free-standing (101) slab of polar orthorhombic (Pca21) ZrO2 with 8 cation layers, polar axis c, with 1 H2O taken up on each face per 37 Å² cell by r2SCAN+rVV10 (remark: not checked against measurements; it may have no barrier to the lower form; only metastable) -> average M–O_2c bond length on the negative polar face 1.96 Å, average net Bader charge of O with 2 cation neighbors at the P− surface -1.24 e, average M–O_3c bond length on the negative polar face 2.13 Å, average net Bader charge of O with 3 cation neighbors at the P− surface -1.33 e, mean bond distance to the cation for 1-coordinate OH on the negatively polarised face 1.96 Å, ⟨q_Bader⟩ for OH coordinated by 1 cation on the negative polar face -0.63 e
a free-standing (101) film of 8 cation layers cut from polar orthorhombic (Pca21) HfO2, polar axis c, in-plane lattice relaxed, with areas as cut, bare, faces named by its polarization as cut by r2SCAN+rVV10 (remark: not checked against measurements; the film left that phase as it relaxed, and what it became depends on the search) -> average metal–oxygen bond distance for O bonded to 2 cations at the positively poled surface 2.00 Å, avg. Bader charge of O (CN = 2, +P surface) -1.26 e, average metal–oxygen bond distance for O bonded to 3 cations at the positively poled surface 2.10 Å, avg. Bader charge of O (CN = 3, +P surface) -1.30 e
a free-standing (010) film of 2 cation layers cut from non-polar orthorhombic (Pbcn) Hf0.5Zr0.5O2, indexed on a 4.9 × 5.7 × 5.2 Å cell, Hf and Zr in alternate planes, bare by r2SCAN+rVV10 (remark: not checked against measurements; it may have no barrier to the lower form; only metastable) -> avg. O bond length (O CN = 2, higher-E_vac side) 1.99 Å, mean net atomic charge from Bader analysis for oxygen bonded to 2 cations at the surface with the higher vacuum energy level -1.25 e, avg. O bond length (O CN = 3, higher-E_vac side) 2.07 Å, mean net atomic charge from Bader analysis for oxygen bonded to 3 cations at the surface with the higher vacuum energy level -1.28 e